- MgAl2Te4 (I-4, No. 82): r²SCAN+rVV10 and r²SCAN (remark: signs depend on the cell's orientation) piezoelectric stress coefficient (e14) 0.11 C/m², piezoelectric stress coefficient (e15) -0.01 C/m², piezoelectric stress coefficient (e31) -0.02 C/m², piezoelectric stress coefficient (e36) 0.13 C/m²
- Ca4BiAsO (I4mm, No. 107): r2SCAN meta-GGA (remark: signs depend on the cell's orientation) piezoelectric stress coefficient (e15) -0.02 C/m², piezoelectric stress coefficient (e31) -0.03 C/m², piezoelectric stress coefficient (e33) 0.69 C/m²